Formula, Space group, Case, Method, Result
3C-SiC, F-43m, "(1 1 0) facet, slab thickness 13.9 Å, H-passivated", GGA-PBE, E_vac − E_CBM 3.4 eV
CsCl-type BeCo, -, "(1 1 0) facet, film thickness 9.2 Å", GGA-PBE, DOS within ~0.2 eV of EF 1.059 states/eV per atom; spin polarisation near the Fermi level -50.97 %; max. atomic spin moment ms 0.891 μ_B
ScGaN2, Pmmn, "(0 1 0) facet, film thickness 9.0 Å", GGA-PBEsol, E_vac − E_CBM 2.7 eV
HfSnSe4, C2/m, "sheet, 1 layer", vdW-DF-C09, E_vac − E_CBM 5.3 eV